First-principles data

formula	symmetry	case	theory	WF [eV]
SrTiSn3	P63/mmc	(11-20) surface, 13.8 Å film	PBEsol	4.2